Simulation summary

CrMoPt6 (P-6m2); PBEsol+DMFT; maximum long-time d-shell magnetic moment in the paramagnetic phase: 3.715 Bohr magnetons; maximum short-time (τ = 0) d-shell moment: 3.921 Bohr magnetons